crystal & space group & system & theory & volume [Å³/atom] \\
\hline
C$_6$H$_{10}$S$_2$ & #14 & (001) biaxial strain, ε = +1.5% & r²SCAN+rVV10 & 11 \\